{"compound": "tetragonal barium manganese arsenide", "space_group": "I4/mmm, No. 139", "method": "rVV10", "volume per atom [A^3/atom]": 23}
{"compound": "orthorhombic Ba3Gd2P4S16", "space_group": "Pbcn, No. 60", "method": "r²SCAN", "remark": "in its own antiferromagnetic order", "total magnetic moment per atom [μB/atom]": 0.0}